1. Sc3Pd2Zn3 intermetallic [P-62m], neutral Sc vacancy (V_Sc), calculated in a cell of 24 atoms: r2SCAN meta-GGA average outward displacement of the defect's nearest neighbors -0.092 Å, largest host-atom relaxation distance 0.437 Å
2. D022 vanadium trialuminide, Al-site Ga (Ga_Al) (site 1 of 2), 1 in every 27 substituted: DFT-LDA (remark: doubtful: it includes the strain energy of another functional's geometry) substitution energy 0.0 eV
3. aluminum carbide Al2C [P63/mmc], Al-site Zn (Zn_Al), 1 in every 36 substituted: DFT (PBEsol) density of states within about 0.4 eV of the Fermi energy 0.086 states/eV per atom
4. Mg2SeS5 [C2/c]: r2SCAN meta-GGA theoretical band-gap energy 0.0 eV
5. Nb12CuPb3 [Fm-3]: HSE06 hybrid DFT formation energy 0.1 eV/atom
6. vanadium(II) sulfide(1 1 0) surface [Pnma], 6.9 Å thick: r2SCAN meta-GGA specific surface energy 1.3 J m-2
7. NdCoGe2 [Cmcm], (001) surface, 4.1 Å film: DFT (PBEsol) (remark: doubtful) average distance from each atom to its closest neighbor 2.495 Å
8. MoNi4 intermetallic [I4/m], (1 0 1)-oriented surface, 8.9 Å thick: r²SCAN+SOC (remark: doubtful: it includes the strain energy of another functional's geometry) specific surface energy 3.0 J m-2
9. Pd5Ni7 intermetallic, (100) film, thickness ≈ 12 Å, indexed as {10-12} in the underlying hexagonal cell: r2SCAN meta-GGA net magnetization 0.6 μ_B/atom
10. Y3AuZn2 intermetallic [P4/mmm], (1 1 0)-oriented surface, 5.0 Å thick: r2SCAN meta-GGA average distance from each atom to its closest neighbor 2.937 Å, film thickness (nucleus to nucleus) 3.050 Å, shortest nearest-neighbor distance 2.895 Å
11. WCl3Br [Immm]: rVV10 volume 25 A^3/atom
12. francium zinc iodide FrZnI3 [Cmc21]: DFT (PBEsol) (remark: without LO-TO splitting) top zone-centre optical mode 196 cm⁻¹
13. NaCoF3 [Pnma], (100) surface, 11.2 Å film: PBEsol+DMFT (remark: not the ground state) largest long-lived d-shell local moment in the paramagnetic state 2.934 μ_B, largest unscreened (instantaneous) d-shell local moment 2.946 μ_B
14. Mn5Si3-type Zr5Si3 [P63/mcm], Zr-site Bi (Bi_Zr) (8-fold site), 10% Bi substitution: AM05 density of states within about 0.4 eV of the Fermi energy 0.666 states/eV per atom
15. Tl5Cl3Br2 [C2/m], Cl-site O (O_Cl) (6-fold site), 11.1% O substitution: DFT-LDA (remark: doubtful: the moment doesn't fit the electron count, so bands are partly filled on this k-mesh) total magnetization of the cell 0.608 μ_B, maximum local spin moment 0.285 μ_B
16. PdNiCuSn intermetallic [I-4m2], Sn-site Ga (Ga_Sn), 1 in every 8 substituted: DFT (PBEsol) density of states within about 0.4 eV of the Fermi energy 0.417 states/eV per atom
17. Cu3Sc3Se4S2 [Cm]: DFT (PBEsol) (remark: doubtful) total (electronic + ionic) dielectric constant 22
18. Ta5NbW6 intermetallic [Immm], (0 0 1)-oriented surface, 6.8 Å thick: DFT-LDA theoretical band-gap energy 0.0 eV
19. NaBaHgBi intermetallic [F-43m], (1 1 0)-oriented surface, 8.5 Å thick: HISS+SOC electron affinity (EA) 3.1 eV
20. cobalt gallium germanide Co2GaGe [Fm-3m], (1 1 0)-oriented surface, 6.1 Å thick: r2SCAN meta-GGA (remark: doubtful) E_vac − E_F 4.7 eV
21. NbRu2NiAl2 intermetallic [Amm2], (0 1 0)-oriented surface, 6.3 Å thick: DFT (PBEsol) specific surface energy 2.3 J m-2
22. Al2GeTe [I-42d], (110) surface, 6.3 Å film: SCAN (remark: doubtful: it includes the strain energy of another functional's geometry) specific surface energy 0.7 J m-2
23. Y5ScIn2N2 [I4/mmm]: vdW-DF3-opt2 (remark: doubtful: it includes the strain energy of another functional's geometry) mixing energy relative to Sc3InN and Y3InN in the Pm-3m structure 13.45 meV atom⁻¹
24. Sb3AsS6 [Pmc21], sheet, 2 layers thick: DFT-LDA (remark: doubtful) electron affinity (EA) 5.1 eV
25. TiNa2TeO6 [R3]: r2SCAN meta-GGA volume 12 A^3/atom
26. Mg2Cd3SSe4 [Imm2], As substituting for Se (next to 1 Cd and 3 Mg), 1 in 12: r2SCAN meta-GGA total magnetization of the cell 1 μ_B, maximum local spin moment 0.419 μ_B
27. La2Pd2Te [P4/mbm], (100) surface, 7.8 Å film: r2SCAN meta-GGA density of states within about 0.2 eV of the Fermi energy 0.583 states/eV per atom
28. wurtzite aluminium arsenide(11-20) surface, 18.0 Å thick: HSE06@PBE ionization energy 5.7 eV; vs lab value: AlAs (F-43m): ionisation energy = 6 eV
29. HfTiCu2Ge4 [P4mm], neutral Hf vacancy, 32-atom cell: DFT-LDA density of states within about 0.4 eV of the Fermi energy 0.433 states/eV per atom
30. Y3NiZn2Al3 intermetallic [P-62m], (10-10)-oriented surface, 18.0 Å thick: optB86b-vdW theoretical band-gap energy 0.0 eV
31. FeIr2Rh [I4/mmm], (100) surface, 3.8 Å film: TM (remark: doubtful: it includes the strain energy of another functional's geometry) specific surface energy 3.3 J m-2
32. Ga2MgSiN4(1 0 0) surface [I-42m], 11.4 Å thick: N12 ionization energy 5.7 eV